Calculated properties

According to ωB97M-V//ωB97X-D3(BJ), an intermediate species in the vapor-phase ligand exchange of MoH(O)2Cl with BH3 producing MoH2(O)2 and BH2Cl (singlet, whose only reacting bonds are the old Mo-Cl and the new Mo-H, off the path) (remark: not checked against measurements) has a H_rel (298 K, separated reactants as zero) of -157.8 kJ/mol.
According to r2SCAN ΔSCF on r2SCAN+rVV10 geometries, an F atom (bonded to Mo; F-Mo 1.80 Å; one of 2 alike) of intact adsorbed MoF6 on (001) facet of monoclinic-phase HfO2, fluorinated to 7.6 bridging F per nm² (areal coverage of 0.95 per square nanometer) (remark: its lab check passed, but had no case like this; one of several forms of this termination; the surface is metastable, as it has a lower form; partly dissociated, with a bond stretched by over 18%; at best metastable, as a reacted form is lower; less sure, as electrons probably drifted into a level that the hole pulls down) has a F 1s core-level binding energy (CLBE, from the surface's pre-adsorption vacuum level, aligned to one measured peak) of 691.92 eV.
According to r2SCAN+rVV10, Nb2 cluster on defective freestanding 1L-MoS2, with 1 of every 16 top-face S atoms missing (most stable configuration found, no reaction with the surface) (remark: this method missed its lab check; each separated part has a vacancy of its own; rests on an intact structure that is metastable against reacting with the surface; the flat form isn't level) has an island binding energy per atom with respect to well-separated adatoms (> 0 if bound) of -0.54 eV and a detachment energy of one atom to an isolated adatom of -1.08 eV.
According to binary-encounter-Bethe (BEB) theory on G0W0 levels//ωB97X-D3(BJ), gaseous PCl2(OSiMe3) (name: dichloro(trimethylsiloxy)phosphine) (remark: not checked against measurements) has a total ionisation cross section σ_ion for 10 eV electrons of 0.00559 Å², a total ionisation cross section σ_ion for 12 eV electrons of 0.554 Å², a total ionisation cross section σ_ion for 15 eV electrons of 3.02 Å², a total ionisation cross section σ_ion for 20 eV electrons of 8.80 Å², a total ionisation cross section σ_ion for 30 eV electrons of 16.8 Å² and a total ionisation cross section σ_ion for 50 eV electrons of 23.1 Å².
According to G0W0@ωB97X-D3(BJ)//ωB97X-D3(BJ), gaseous V(SMe)4 (name: tetrakis(methanethiolato)vanadium) (remark: not checked against measurements) has a vertical ionization energy from occupied level 1 (counted from the HOMO, degenerate levels as one) of 8.5 eV, a vertical ionization energy from occupied level 2 (counted from the HOMO, degenerate levels as one) of 8.6 eV, a vertical ionization energy from occupied level 3 (counted from the HOMO, degenerate levels as one) of 9.3 eV, a vertical ionization energy from occupied level 4 (counted from the HOMO, degenerate levels as one) of 9.8 eV, a vertical ionization energy from occupied level 5 (counted from the HOMO, degenerate levels as one) of 9.9 eV and a vertical ionization energy from occupied level 6 (counted from the HOMO, degenerate levels as one) of 10.0 eV.
At the level of a mean-field microkinetic model on rev-vdW-DF2 (worse than guessing on published processes), rhodium thermal ALD on Rh(211), metal precursor [RhCl(PF3)2]2, second reactant O2, third reactant H2 (doses: 10 Pa for 2 s then 100 Pa for 10 s then 100 Pa for 10 s, with 5 s purges) (remark: this model missed its lab check; every site acts as a step edge in the model; saturation is unsure, as dense layers rebuild the surface; by-products leave only because the model's crowding weakens their binding; self-limited growth; not yet steady) shows a net Rh GPC at 200 °C of 4.3 atoms/nm².
According to HSE06 ΔSCF on r2SCAN+rVV10 geometries, a Zr atom (in C9H17N2Zr; bonded to 2 N and 5 C, and to Ge of the surface) of the adsorbed product of the step Ge-H* + ZrCp(NMe2)3 → Ge-Zr(C5H5)(NMe2)2* + HNMe2 on dimerized Ge(100) (2×1) with a monolayer of H, one on each dimer atom (areal coverage of 0.78 per square nanometer) (remark: its lab check passed, but had no case like this; its calibration, in a metal, may not carry over; the product may have lower forms; less sure for a transition metal in a compound) has a Zr 3d5/2 core-level binding energy (CLBE, from the surface's pre-adsorption vacuum level, aligned to one measured peak) of 185.03 eV.
According to harmonic transition-state theory on rev-vdW-DF2, the reaction Hf(N(CH3)2)3(Cp)* → Hf(cyclo[CCHCHCHCH])(N(CH3)2)3* + H* on Hf/N-terminated HfN(100) (remark: this method missed its lab check on barriers; an adsorbate's ring lies on the surface, and has nearly left its metal) has a log10 kb (s⁻¹ per site, unit coverages) at 300 °C of -6.7.
According to r2SCAN+rVV10, a C atom (in CH3; bonded to 3 H, and to Au of the surface) of the adsorbed product of the step AlMe3 → AlMe2* + Me* on bare Au(111) (coverage 0.86 per nm²) (remark: the real surface's full reconstruction is left out; the product may have lower forms) has a bonded C–H distance of 1.09 Å, a distance from adsorbate C to the bonded surface Au atom of 2.11 Å and a vertical position with respect to the top non-H surface atom prior to adsorption of 2.3 Å.
At the r2SCAN ΔSCF on r2SCAN+rVV10 geometries level, an N atom (bonded to H and 2 Si, and to La of the surface) of intact adsorbed SiMe3(NHSiMe3) on bare hexagonal La2O3(0001) surface (areal coverage of 0.83 per square nanometer) (remark: not checked against measurements; a little less sure, as it converged slowly) shows a core-level N 1s binding-energy shift relative to N bonded to H and 2 Si in gaseous SiMe3(NHSiMe3) of -0.38 eV and a final-state (screening) part of the N 1s shift (relative to N bonded to H and 2 Si in gaseous SiMe3(NHSiMe3)) of -1.12 eV.
At the PBEsol on r2SCAN geometries level, a tantalum substitutional on nickel in Ni2Al3 in P-3m1 (element-rich limits at μi = μi(pure element) or where a vacancy formation energy reaches zero, other compounds neglected) (remark: not checked against measurements; may not be converged with the cell's size) shows a Ta impurity formation energy in the Ni-rich limit, referenced to bulk Ta of 4.03 eV and a Ta impurity formation energy in the Al-rich limit, referenced to bulk Ta of 2.47 eV.
According to PBEsol, randomly placed Co atoms on Si sites in CoSi in P213 (3.1 per 100 lattice sites, or 6% of the Si sites, begun with parallel moments) has an RMS atomic displacement from lattice sites of 0.06 Å and a peak principal strain w.r.t. the perfect crystal of equal volume, any cell, error up to 2 percentage points of 0.4 %.
According to optB86b-vdW on r2SCAN geometries, a silicon substitutional on nitrogen in Nb4N3 in I4/mmm (lowest of the nonequivalent sites, elemental-reference or zero-vacancy-energy bounds for the rich limits, equilibrium with other compounds disregarded) (remark: not checked against measurements) has a Si impurity formation energy in the Nb-rich limit, referenced to bulk Si of 2.75 eV and a Si impurity formation energy in the N-rich limit, referenced to bulk Si of 5.43 eV.
According to RPBE//rev-vdW-DF2, the reaction BH3* + F* → BH2* + HF* on Mo(321) precovered with 10.8 F per nm² (1.11 nm² cell) (remark: it binds differently on the clean surface) has a ΔETS relative to the clean surface (gas-phase reference for both) of 2.17 eV.
At the r2SCAN+rVV10 level, a gain peak (mostly the bend of OH bonded to Hf and Si) in the infrared difference spectrum (after less before, reacting groups only, field normal to the surface, 20 cm-1 line width) of the step O-HfCl3* + HCOOH → O-HfCl2(O2CH)* + HCl (earlier: HfCl4 binds at O-H and loses Cl as HCl) on OH-terminated α-cristobalite SiO2(101) with 4.9 single Si-OH groups per nm² (supercell cross-section 1.6 nm²) (remark: not checked against measurements; the product may have lower forms) shows a per-cell gain in infrared absorption intensity, given as that of one equally tall line of 110 km/mol.
At the r2SCAN level, charge-compensated La-doped tetragonal Hf0.25Zr0.75O2 (P42/nmc) with La on 12.5% of cation sites and vacancies on 3.12% of O sites (zero stress, one Zr21Hf7La4O62 special quasirandom structure (SQS)) (remark: not checked against measurements; the tetragonal cell is distorted, and is tetragonal only on average) shows an ε∞ (mean) of 4.89.